Relaxed structures from a DFT study of the recoil ejection of Cl from the surface of Si(110), with one H on each top Si atom, then modified (added HCl: 3.2 per nm²)

They can include metastable forms, forms that only their symmetry keeps from distorting, and reference structures, such as a clean host or a free molecule. Many lattices were held, and may come from another functional. Learned potentials proposed many of the starting structures, and made any amorphous part.

A slab (4 Cl, 28 H and 60 Si atoms), relaxed in r2SCAN with the first 24 atoms held:
92
Lattice="11.531 0 0 0 10.8715 0 0 0 26.5" pbc="T T F"
H 0 0.874 2
H 3.844 0.874 2
H 7.687 0.874 2
H 1.922 3.203 2
H 5.766 3.203 2
H 9.609 3.203 2
H 0 6.309 2
H 3.844 6.309 2
H 7.687 6.309 2
H 1.922 8.639 2
H 5.766 8.639 2
H 9.609 8.639 2
Si 0 0 3.214
Si 3.844 0 3.214
Si 7.687 0 3.214
Si 1.922 4.077 3.214
Si 5.766 4.077 3.214
Si 9.609 4.077 3.214
Si 0 5.436 3.214
Si 3.844 5.436 3.214
Si 7.687 5.436 3.214
Si 1.922 9.513 3.214
Si 5.766 9.513 3.214
Si 9.609 9.513 3.214
Si 0 1.366 5.12
Si 3.849 1.359 5.125
Si 7.683 1.357 5.127
Si 1.927 2.72 5.133
Si 5.764 2.723 5.142
Si 9.607 2.714 5.12
Si 0 6.802 5.12
Si 3.849 6.795 5.125
Si 7.683 6.793 5.127
Si 9.607 8.15 5.12
Si 1.927 8.156 5.133
Si 5.764 8.159 5.142
Si 11.527 0.003 7.029
Si 1.918 4.101 7.043
Si 9.614 4.067 7.036
Si 3.846 5.448 7.05
Si 7.69 5.419 7.037
Si 11.527 5.439 7.029
Si 1.918 9.537 7.043
Si 9.614 9.503 7.036
Si 7.69 10.855 7.037
Si 3.846 0.012 7.05
Si 5.764 4.072 7.084
Si 5.764 9.508 7.084
Si 0.022 1.352 8.946
Si 3.806 1.42 8.931
Si 9.624 2.691 8.942
Si 0.022 6.788 8.946
Si 3.806 6.855 8.931
Si 9.624 8.127 8.942
Si 7.702 1.331 8.954
Si 5.782 2.691 9.014
Si 1.903 2.769 8.969
Si 7.703 6.767 8.954
Si 5.782 8.126 9.014
Si 1.904 8.205 8.97
H 3.685 0.575 10.142
H 3.685 6.01 10.141
Si 9.662 4.057 10.835
Si 9.662 9.493 10.834
Si 11.529 0.006 10.866
Si 7.779 5.398 10.855
Si 11.529 5.441 10.866
Si 7.778 10.833 10.855
Si 1.701 3.876 11.036
Si 5.945 3.981 10.979
Si 1.701 9.312 11.037
Si 5.944 9.417 10.978
H 4.753 4.842 11.102
H 4.753 10.278 11.1
H 2.957 4.434 11.575
H 2.956 9.87 11.576
H 1.218 2.85 11.997
H 1.217 8.286 11.997
H 7.833 0.821 12.067
H 11.433 0.846 12.092
H 9.657 3.203 12.059
H 7.834 6.258 12.067
H 11.434 6.281 12.093
H 9.657 8.638 12.059
Cl 4.069 1.787 13.028
Si 5.8 2.894 13.046
Cl 4.068 7.219 13.025
Si 5.798 8.328 13.046
H 6.881 2.008 13.503
H 6.88 7.444 13.504
Cl 5.644 4.356 14.475
Cl 5.637 9.79 14.475
